Computed values

Q: What does HSE06+SOC give for the junction between InAlN (In content 25%) and GaN on a (10$\bar{1}$0) GaN substrate?
A: The theoretical energy gap of GaN is 3.22 eV.

Q: What does HSE06+SOC give for the junction between SiSn (Sn content 12.5%) and SiGe (Ge content 81.25%) on a (001) Si$_{0.25}$Ge$_{0.75}$ substrate?
A: The theoretical energy gap of Si$_{0.1875}$Ge$_{0.8125}$ is 0.932 eV.